First-principles data

adsorbed Nb monomer at a type-B step (triangular microfacet) on Cu(111)
functional: transition-state theory on PBEsol with r2SCAN+rVV10's prefactor
remark: the same calculation in r2SCAN+rVV10 missed its lab check on barriers; the adatom is metastable, as it's lower once it enters or rearranges the surface; functionals disagree on its spin; the prefactor is assumed, and may be tenfold off; only a scale, as the barrier is under 3 kT
rate constant k(25 °C) per path for descent of the step by the exchange mechanism: 4.1e+11 s⁻¹
rate constant k(100 °C) per path for descent of the step by the exchange mechanism: 5.2e+11 s⁻¹
rate constant k(250 °C) per path for descent of the step by the exchange mechanism: 6.8e+11 s⁻¹
rate constant k(400 °C) per path for descent of the step by the exchange mechanism: 7.9e+11 s⁻¹

Re(0001) with 3.8 Br per nm² on its terrace, etch step *ReBr3 + *Br → ReBr4(g) (the Re is an adatom, and takes Br from the terrace), 1.05 nm² cell
functional: RPBE//r2SCAN+rVV10
remark: not checked against measurements; a structure isn't fully relaxed; other bonds change too; the saddle covers only part of the step
reverse activation energy from an intermediate: 0.77 eV

reaction AlCl3* → AlCl2* + Cl* on Al-terminated RuAl(100) precovered with 1.9 dmbd per nm², 1.61 nm² cell, dmbd: 2,3-dimethylbutadiene
functional: r2SCAN+rVV10//rev-vdW-DF2
remark: the same calculation in rev-vdW-DF2 missed its lab check on clean surfaces' barriers; the saddle has no imaginary mode on a rigid slab; the layer rearranges into a higher form than its reference, and a lower one may exist
forward activation barrier from the adsorbed reactant: 1.16 eV
TS energy vs. gas-phase reactant: -1.47 eV

amorphous In-Ga-Zn oxide (In:Ga:Zn = 5:1:3), In atom (bonded to 6 O; 2.62 Å from the defect) at interstitial H (charge -1; as a hydroxyl; nearest metals Zn at 2.6 Å, In at 2.6 Å, Ga at 2.6 Å, Zn at 2.6 Å and Ga at 2.7 Å)
functional: LAK on r2SCAN geometries
remark: such values missed their lab check, which had only other elements; a learned potential made the glass; it may ionize in a larger cell; metals trap two of the electrons, and in HSE06 such forms are almost never as stable as charge +1; includes a lasting rearrangement of the glass
¹¹⁵In quadrupole coupling C_Q (eQV_zz/h): 159 MHz

the gas-phase dissociative electron attachment e⁻ + TiCl3(dmp) → TiCl2(dmp)⁻ + Cl, dmp: 3-dimethylaminopropyl
functional: B2GP-PLYP-D3(BJ)//ωB97X-D3(BJ)
remark: not checked against measurements
thermochemical threshold at 0 K: 3.11 eV

4H-silicon carbide (P6$_3$mc), complex formed by Mg substituting for Si and Mg substituting for Si, polytype: 4H, defect charge: +1, total spin: 5/2, sites: hexagonal Si and quasi-cubic Si, approx. defect point group: Cs
functional: r2SCAN on HSE06 geometries
remark: such values missed their lab check; not corrected for spin contamination; values under 150 MHz may be the supercell's
electron spin dipole-dipole part of the fine-structure parameter D: -226 MHz
unsigned ZFS E value (electron spin dipolar term only): 53 MHz

unpassivated germanium (100) in the p(2×2) tilted-dimer structure, F atom (bonded to Ge of the surface; one of 2 alike) of the adsorbed product of the step WF5* → WF4* + F* (earlier: WF6 dissociates at its bond to F), coverage 0.78 × 10¹⁴ cm⁻²
functional: HSE06 ΔSCF on r2SCAN+rVV10 geometries
remark: not checked against measurements; the product may have lower forms; less sure, as electrons probably drifted into a level that the hole pulls down
F 1s binding energy shift relative to F bonded to W in gas-phase WF$_6$: -5.05 eV

a-In–Ga–Zn–O with cation ratio In:Ga:Zn = 2:1:1, O atom (bonded to 3 In and 1 Zn; 2.98 Å from the defect) at an O vacancy (charge 0; the missing O was bonded to 1 In and 2 Ga; nearest metals In at 1.6 Å, Ga at 1.7 Å, Ga at 2.2 Å, Zn at 3.4 Å and Zn at 3.5 Å)
functional: HSE06 on r2SCAN geometries
remark: such values missed their lab check; a learned potential made the glass; the sign means little, as η is near 1
electric quadrupole coupling constant C_Q of the O-17 nucleus: 1.94 MHz

aqueous cleavage of the Si-Si bond of SiH-Si at a corner of a ten-atom cage cut from silicon and capped with H, as on a (111) face (a cluster model of silicon) by acid hydrolysis with H3O⁺, adduct-free direct pathway, 1 M etchant, 3 added explicit waters
functional: ωB97M-V/SMD//B3LYP-D4
remark: this method missed its lab check; probably too high, as the hydronium must stay beside the bond
ΔE$_{elec}$ of the reactant complex vs. separated reactants: -26.6 kJ mol⁻¹
electronic energy of the transition state relative to the separated reactants (Si-O forms, Si-Si breaks and H transfer): 147.5 kJ/mol
electronic energy of the exit-channel complex relative to the separated-reactant asymptote: -51.5 kJ mol⁻¹

C (Fd-3m), Na on C's site, net spin 1 μB at charge -2 and 0 μB at charge -3
functional: hybrid DFT (HSE06)
remark: an unsure charge correction
(2-/3-) charge transition level above the VBM: 4.80 eV
(2-/3-) charge transition level below the CBM: 0.50 eV

SiClOCH$_3$(ads) → SiOCH$_3$(ads) + Cl(ads) on HfSi(210) (Si termination, b < c < a setting)
functional: optB88-vdW//rev-vdW-DF2
remark: not checked against measurements
energy of reaction with all species adsorbed separately: -0.28 eV

excess Au atom in non-crystalline Si$_3$N$_4$, q = 0, average of the lowest-energy sites of the cells
functional: DD-PBE0 on r2SCAN geometries
remark: not checked against measurements; a learned potential made the glass; the guest binds to a flaw of the glass in some cells
E$_{sol}$ (ref. free Au atom): -0.38 eV

reaction Co(tmeda)Cl2* → Co(CH3N(CH2)CH2CH2N(CH3)CH3)Cl2* + H* on Si-terminated CoSi2(111) precovered with 6.1 I per nm², 1.49 nm² cell, tmeda: tetramethylethylenediamine
functional: harmonic transition-state theory on optB88-vdW//rev-vdW-DF2
remark: the same calculation in rev-vdW-DF2 missed its lab check on clean surfaces' barriers; the layer rearranges into a higher form than its reference, and a lower one may exist; the search may have missed a lower arrangement of the layer; the barrier may be too low, as DFT didn't follow the whole path; may be too fast, as any rise to the separated fragments isn't counted
log10 of the reactive uptake coefficient at 300 °C, excluding site blocking by the layer: -12.5

a Ge vacancy near the interface of pseudomorphic Ge on Si(001), 3.6 Å into the Ge from interface 1, at a site bonded to 4 Ge
functional: DFT (r2SCAN)
remark: one site in one model; the same calculation in HSE06 missed its lab check
(-1/-2) charge transition level above the Ge VBM: 0.07 eV

Al(111) (clean surface), ordered monolayer of the thiol C7H8S (R-SH → RS* + ½ H2, R = benzyl), surface density 4.84 molecules per nm², 2 in each cell
functional: rev-vdW-DF2
remark: this kind of calculation missed its lab check
ML thickness (top atom of uncoated substrate to top atom of film, leaving out H): 7.4 Å

zinc-blende GaAs (F-43m), S on As's site next to a vacancy of As, net spin 1 μB at charge +1 and 0 μB at charge 0
functional: DD-r2SCAN
remark: one charge is never the lowest (negative U); such values missed their lab check
vertical transition energy for radiative electron capture, initial charge state +1: 0.62 eV
vertical absorption energy for exciting a valence band electron to the defect at charge +1: 0.72 eV

SiMe3Cl adsorbed on hydroxylated monoclinic ZrO2(001), with 7.5 bridging OH per nm², coverage 0.93 per nm², reacted: split into SiC3H9 (on O) and Cl (on Zr), 1 Si-Cl bond opened
functional: ωB97M-V//r2SCAN+rVV10
remark: not checked against measurements; other products may be lower
reactive adsorption energy E$_{ads}$ vs. gas-phase adsorbate (more negative = stronger binding): -1.45 eV

Si(100)-(2×1), with one H on each dimer atom, band of the antisymmetric deformation of CH3 bonded to O (mixed with the antisymmetric deformation of CH3 bonded to C; umbrella of CH3 bonded to O; 2 modes per cell) at the reacting site after the step Si-H* + Hf(MeCp)2Me(OMe) → Si-Hf(MeCp)2(OMe)* + CH4, 1.2 nm² cell
functional: rev-vdW-DF2
remark: not checked against measurements; the product may have lower forms
surface-normal component of the infrared intensity per cell: 0.2 km/mol

amorphous In-Ga mixed oxide with a molar In-to-Ga ratio of 1:5, O atom (bonded to 3 Ga; 3.40 Å from the defect) at an O vacancy holding one H (charge +1; as H on metal; the missing O was bonded to 1 In and 2 Ga; nearest metals Ga at 1.8 Å, In at 2.3 Å, Ga at 3.0 Å, Ga at 3.6 Å and Ga at 3.7 Å)
functional: HSE06 on r2SCAN geometries
remark: such values missed their lab check; a learned potential made the glass; includes a lasting rearrangement of the glass
electric quadrupole coupling constant C_Q of the O-17 nucleus: 5.43 MHz

pentatitanium trisilicide (P6$_3$/mcm), Br interstitial, Br absorbed from Br$_2$ gas into its preferred site, coordinated to 6 Ti
functional: PBEsol on rescaled r2SCAN geometries
remark: not checked against measurements
solution energy without ZPE correction: -0.63 eV
ZPE-corrected solution energy (ZPE from r2SCAN): -0.60 eV

SiH$_3$OC(CH$_3$)(CHC(CH$_3$)(O))(ads) → SiH$_2$OC(CH$_3$)(CHC(CH$_3$)(O))(ads) + H(ads) on Ir(100)
functional: rev-vdW-DF2
remark: this method missed its lab check; a lower, chelated state may have been missed; it probably has a faster way to split; the saddle is mainly another motion than the bond's breaking
forward activation barrier from the adsorbed reactant: 0.14 eV

[Ag(C$_2$H$_7$NO)(OH)] species in an aqueous medium, linear, singlet, ligand bound by 1 amine N, protonated at alcohol O; ligand, in any protonation state: ethanolamine
functional: ωB97M-V/SMD//B3LYP-D4 with no outer waters
E$_{HOMO}$: -9.252 eV
LUMO energy (may be a diffuse state): 0.822 eV
continuum solvation energy: -119.9 kJ mol⁻¹
net dipole moment: 12.95 D

SiHMe3 adsorbed on fluorinated bixbyite In2O3(111), with 3.4 bridging F per nm², coverage 0.56 per nm², intact
functional: r2SCAN+rVV10
remark: at best metastable, as a reacted form is lower in r2SCAN+rVV10
E$_{def}$,surf: 0.06 eV
adsorbate deformation energy: 0.06 eV
interaction energy of the deformed adsorbate and surface: -1.00 eV
nonlocal dispersion contribution to the adsorption energy: -0.36 eV

Pca2₁ ZrO$_2$ with 3.12% La on cation sites and 1.56% Cl on anion sites, zero stress, one Zr$_{31}$LaO$_{63}$Cl SQS supercell, coherent switching path through the t-phase
functional: DFT (LDA)
remark: not checked against measurements
transition-state energy for polarization switching, relative to the initial polar state: 50.7 meV per formula unit
E$_{reversed}$ − E$_{initial}$ (dopants fixed in place): 11.2 meV per formula unit
P$_{sp}$ (half the switching charge along c): 54.5 μC/cm²

AlN(10-10), with one NH2 on each top Al and one H on each top N, band of the Al-N stretch of NH2 bonded to Al (mixed with the motion of the slab's own bonds; rock of NH2 bonded to Al; 5 modes per cell) at the reacting site after the step N-H* + HfCl4 → N-HfCl3* + HCl, 0.9 nm² cell
functional: DFT (PBEsol)
remark: the product may have lower forms
average bond length for the stretching mode: 1.832 Å

MoOCl$_2$(OH)$_3$²⁻ ion in water solution, distorted octahedral, S = 1/2
functional: B3LYP-D4/C-PCM with no outer waters
r(O–H) for the most positive H: 0.971 Å
zero point energy E$_{ZP}$: 114.3 kJ mol⁻¹
coordination number of Mo: 6

iridium monosilicide (Pnma), unsupported (100) film with a thickness of 1.94 nm, made, 21 atomic planes, Si termination top and bottom, bulk-truncated d$_{12}$(Si–Ir) = 1.00 Å, 300 K, I ∥ [001]
functional: RPBE on rescaled r2SCAN geometries
remark: not checked against measurements
G$_{ball}$/W (ΔE$_F$ = -0.2 eV): 10.6 G₀/nm
G$_{ball}$/W (ΔE$_F$ = -0.1 eV): 9.83 G₀/nm
G$_{ball}$/W (ΔE$_F$ = +0.1 eV): 9.71 G₀/nm
G$_{ball}$/W (ΔE$_F$ = +0.2 eV): 9.94 G₀/nm

amorphous In-Zn mixed oxide with a molar In-to-Zn ratio of 1:3, O atom (bonded to 2 In and 2 Zn; 3.19 Å from the defect) at two interstitial H from a split H2 (charge 0; as one H on metal and a hydroxyl; the metals nearest to either H are Zn at 1.6 Å, Zn at 2.3 Å, Zn at 2.4 Å, Zn at 2.4 Å and Zn at 2.6 Å)
functional: DFT (r2SCAN)
remark: not checked against measurements; a learned potential made the glass; with the core hole its sign may differ
O 1s binding energy shift in the initial-state approximation, relative to the O mean in the pristine film: 0.07 eV
O 1s binding energy shift in the initial-state approximation, relative to the same atom without the defect: -0.10 eV

Al(CH$_3$)ClF* on Al-terminated D0₂₃ (tI16) ZrAl$_3$(110)
functional: detailed balance with unit sticking on RPBE//rev-vdW-DF2
remark: the same calculation in rev-vdW-DF2 missed its lab check on binding energies
log₁₀ of the desorption rate coefficient in s⁻¹ at 200 °C: 4.7
log₁₀ of the desorption rate coefficient in s⁻¹ at 300 °C: 6.8
log₁₀ of the desorption rate coefficient in s⁻¹ at 400 °C: 8.4

SiH$_3$SiH$_2$ adsorbate on a tetragonal MoSi$_2$(112) slab with Si termination and a pre-existing O adlayer of 7.3 atoms nm⁻², periodic surface cell of 1.24 square nanometres
functional: r2SCAN+rVV10//rev-vdW-DF2
remark: the same calculation in rev-vdW-DF2 missed its lab check on clean surfaces; the surface itself rearranges; the layer rearranges into a lower form than its reference; may include a further rebuilding of the surface
formation energy ΔE$_f$ with respect to gaseous SiH$_4$ and H$_2$: -0.85 eV
ΔΔE_ads vs. clean surface (positive = weaker binding): 0.11 eV

wurtzite AlN(0001) thin-film capacitor with its top and bottom Al(111) electrodes shorted together, 8 cation planes thick, fcc Al strained to fit the film, abrupt single-domain model, polarized from bottom to top, with one N vacancy in the layer of cation plane 3 from the bottom, one per 58 Å², neutral cell
functional: PBEsol with a finer k-mesh on r2SCAN+rVV10 geometries
remark: not checked against measurements; an electrode reconstructed
uncorrected vacancy formation energy referenced to N$_2$ at 0 K: 5.11 eV

TiAlN2 (I41/amd), I trapped at a vacancy of N, I next to 3 Al and 3 Ti and 10 N
functional: DFT (r2SCAN)
remark: not checked against measurements; the small cell strains the interstitial, raising its energy; the small cell strains the trapped impurity, raising its energy
interstitial I–vacancy binding energy without zero-point correction (positive = attractive): 5.89 eV
E$_b$ of interstitial I to the vacancy (with ZPE, E$_b$ > 0 for attraction): 5.89 eV